{"compound": "anatase-type SnO2", "system": "at the lattice parameters of ZrO2", "method": "PBE", "mean electron mass [m_e]": 0.17, "experimental value": "unstrained SnO2 (P42/mnm): electron mass 0.3 m_e (density-of-states)"}
{"compound": "Mg2PdZn", "space_group": "P4/mmm", "system": "+0.5% uniaxial strain along [001]", "method": "revPBE", "lowest optical phonon at the zone centre (negative if imaginary) [cm⁻¹]": 104.4}
{"compound": "CoNi3Si8", "space_group": "C2/m", "system": "+1% uniaxial strain along [010]", "method": "PBE", "computed band gap [eV]": 0.00}
{"compound": "TiNbN2", "space_group": "P4/mmm", "method": "PBEsol", "remark": "doubtful", "mean Fermi velocity [10⁵ m/s]": 7.687}
{"compound": "Sr2TiSnO6", "space_group": "I4/m", "method": "PBE0", "computed smallest direct gap [eV]": 5.228}
{"compound": "Sn5S3Se7", "space_group": "Cm", "method": "rev-vdW-DF2", "volume [Å³/atom]": 25.9}
{"compound": "RbGaF4", "space_group": "I-4m2", "method": "PBE", "computed band gap [eV]": 5.39}
{"compound": "AlMoCo6", "space_group": "P-6m2", "system": "(11-20) in-plane biaxial strain of +1.6%", "method": "r2SCAN", "remark": "doubtful", "density of states within about 0.2 eV of the Fermi level [states/eV per atom]": 0.869, "spin polarisation near the Fermi level [%]": -37.44, "largest spin moment on one atom [μB]": 1.371}